DFT results

Q: What does r2SCAN give for Ra₄SnBi (I4mm, #107)?
A: The largest site-resolved magnetic moment is 0.05 μB, the saturation magnetisation μ_0M_s is 0.02 T and the magnitude of the spin polarisation of the Fermi-level density of states is 11 %.

Task: estimate the r2SCAN result for MgMnNiAl (F4̄3m, #216).
Answer: largest site-resolved magnetic moment 3.73 μB, saturation magnetisation μ_0M_s 0.83 T, magnitude of the spin polarisation of the Fermi-level density of states 100 % and FM stabilisation energy against the most favourable competing order 214 meV per magnetic atom

Task: estimate the r2SCAN+U result for SrMn(CO₃)₂ (R3̄c, #167).
Answer: largest site-resolved magnetic moment 4.29 μB, saturation magnetisation μ_0M_s 0.00 T and FM stabilisation energy against the most favourable competing order -4 meV per magnetic atom

Task: estimate the r2SCAN result for Li5Zn2Ni3In5O15 (Imm2).
Answer: largest site-resolved magnetic moment 1.62 μB, saturation magnetisation μ_0M_s 0.00 T and FM stabilisation energy against the most favourable competing order -63 meV per magnetic atom

Task: estimate the r2SCAN result for V₃BN (Cmcm, #63).
Answer: largest site-resolved magnetic moment 0.67 μB, saturation magnetisation μ_0M_s 0.00 T, magnitude of the spin polarisation of the Fermi-level density of states 0.00 % and FM stabilisation energy against the most favourable competing order -12 meV per magnetic atom

Q: What does r2SCAN give for CsNaFe₄As₄ (P4/mmm, #123)?
A: The largest site-resolved magnetic moment is 2.84 μB, the saturation magnetisation μ_0M_s is 0.00 T, the magnitude of the spin polarisation of the Fermi-level density of states is 0.00 % and the FM stabilisation energy against the most favourable competing order is -199 meV per magnetic atom.

Q: What does r2SCAN+U give for SrV₁₀O₁₅ (Cmce, #64) (remark: the magnetic order is undecided)?
A: The largest site-resolved magnetic moment is 1.73 μB, the saturation magnetisation μ_0M_s is 0.00 T and the FM stabilisation energy against the most favourable competing order is -58 meV per magnetic atom.

Task: estimate the r2SCAN+rVV10 result for YTc₂Si₂ (I4/mmm, #139) (remark: the magnetic order is undecided).
Answer: largest site-resolved magnetic moment 0.17 μB, saturation magnetisation μ_0M_s 0.06 T, magnitude of the spin polarisation of the Fermi-level density of states 22 % and FM stabilisation energy against the most favourable competing order 0.0 meV per magnetic atom

Q: What does r2SCAN+U give for K₂CoV₂O₇ (P4̄2₁m, #113) (remark: the magnetic order is undecided)?
A: The largest site-resolved magnetic moment is 2.50 μB, the saturation magnetisation μ_0M_s is 0.18 T and the FM stabilisation energy against the most favourable competing order is 0.0 meV per magnetic atom.

Q: What does r2SCAN+U give for BaCoO₂ (P3₁21, #152)?
A: The largest site-resolved magnetic moment is 2.38 μB, the saturation magnetisation μ_0M_s is 0.00 T and the FM stabilisation energy against the most favourable competing order is -73.7 meV per magnetic atom.

Task: estimate the r2SCAN result for CuSi2O5 (Pnnm) (remark: the magnetic order is undecided).
Answer: largest site-resolved magnetic moment 0.71 μB, saturation magnetisation μ_0M_s 0.11 T and FM stabilisation energy against the most favourable competing order -1 meV per magnetic atom

Q: What does r2SCAN give for Mn3Fe2As2S (I4/mmm)?
A: The largest site-resolved magnetic moment is 4.30 μB, the saturation magnetisation μ_0M_s is 0.09 T, the magnitude of the spin polarisation of the Fermi-level density of states is 92 % and the FM stabilisation energy against the most favourable competing order is -120 meV per magnetic atom.

Task: estimate the r2SCAN+U result for La₄Ni₂ZrTiO₁₂ (P1̄, #2).
Answer: largest site-resolved magnetic moment 1.66 μB, saturation magnetisation μ_0M_s 0.00 T and FM stabilisation energy against the most favourable competing order -65 meV per magnetic atom

Task: estimate the r2SCAN result for Y4BiTiTe4 (I4/m).
Answer: largest site-resolved magnetic moment 1.80 μB, saturation magnetisation μ_0M_s 0.00 T, magnitude of the spin polarisation of the Fermi-level density of states 0.00 % and FM stabilisation energy against the most favourable competing order -11 meV per magnetic atom

Task: estimate the r2SCAN result for Eu₂BN₂Br (R3̄m, #166) (remark: the magnetic order is undecided).
Answer: largest site-resolved magnetic moment 6.70 μB, saturation magnetisation μ_0M_s 1.31 T and FM stabilisation energy against the most favourable competing order 0.0 meV per magnetic atom

Q: What does r2SCAN give for FeNi₂Pt (P4/mmm, #123)?
A: The largest site-resolved magnetic moment is 3.36 μB, the saturation magnetisation μ_0M_s is 1.26 T, the magnitude of the spin polarisation of the Fermi-level density of states is 55 % and the FM stabilisation energy against the most favourable competing order is 88 meV per magnetic atom.

Task: estimate the r2SCAN+U result for FeO₂ (C2/m, #12).
Answer: largest site-resolved magnetic moment 3.91 μB, saturation magnetisation μ_0M_s 0.00 T and FM stabilisation energy against the most favourable competing order -136 meV per magnetic atom

Task: estimate the r2SCAN result for Mg₃CrV₂F₁₂ (P1̄, #2).
Answer: largest site-resolved magnetic moment 3.08 μB, saturation magnetisation μ_0M_s 0.00 T and FM stabilisation energy against the most favourable competing order -27 meV per magnetic atom

Task: estimate the r2SCAN+U result for SrFeO₄ (I4₁/a, #88).
Answer: largest site-resolved magnetic moment 1.43 μB, saturation magnetisation μ_0M_s 0.00 T and FM stabilisation energy against the most favourable competing order -7 meV per magnetic atom

Task: estimate the HSE06 result for SrMnBiH (P4/nmm, #129).
Answer: largest site-resolved magnetic moment 4.47 μB and saturation magnetisation μ_0M_s 0.00 T

Task: estimate the r2SCAN+U result for Nd3Ni2TaO9 (P21/c) (remark: 4f moments left out).
Answer: largest site-resolved magnetic moment 1.68 μB and FM stabilisation energy against the most favourable competing order -45 meV per magnetic atom

Experimentally, YbNi3 (R-3m) has a saturation moment per atom of 0.5 μB (probably not fully saturated).
Task: estimate the r2SCAN result for YbNi3 (R-3m) (remark: the magnetic order is undecided).
Answer: largest site-resolved magnetic moment 0.48 μB, saturation magnetisation μ_0M_s 0.27 T, magnitude of the spin polarisation of the Fermi-level density of states 73 % and FM stabilisation energy against the most favourable competing order -2 meV per magnetic atom

Task: estimate the r2SCAN+U result for Tl2V3O7 (Cm) (remark: the magnetic order is undecided).
Answer: largest site-resolved magnetic moment 0.70 μB and saturation magnetisation μ_0M_s 0.00 T